Calculated properties

Compound  System  Functional  Remark  Impurity segregation energy with respect to the substitutional position in bulk Ir (negative = attractive) [eV]
germanium at the Σ3 (112)[1-10] symmetric tilt grain boundary in fcc iridium  most compressed Ir substitutional site, solute coverage 1/0.72 nm⁻²  r²SCAN  this method missed its lab check  0.13